clean GaP(001)-2×4 with mixed dimers, reaction P2(g) → P2* (adsorption of a growth species), 2.36 nm² cell
functional: r²SCAN+rVV10
remark: a bond of the slab itself opens
shortest bond from the adsorbed P to the surface's Ga: 2.28 Å